[PBE] tetragonal Li₂CaAu₄ (I4/mmm): density = 10.47 g/cm³, energy above competing phases = 11 meV/atom, cohesive energy = 3.08 eV/atom, states at Fermi level = 0.28 per eV per atom
[r2SCAN+rVV10] orthorhombic AcBr₃ (actinium bromide) (Cmcm): density = 6.09 g/cm³, cohesive energy = 4.44 eV/atom; vs expt.: AcBr3 (P63/m): density = 5.85 g/cm³ (298 K)
[r2SCAN+rVV10] Tl2SnCl6 (Fm-3m): density = 5.11 g/cm³, cohesive energy = 3.09 eV/atom
[r2SCAN] trigonal NaLi₂Bi₃ (P3̄m1): density = 7.02 g/cm³, energy above competing phases = 50 meV/atom, cohesive energy = 2.21 eV/atom, states at Fermi level = 0.03 per eV per atom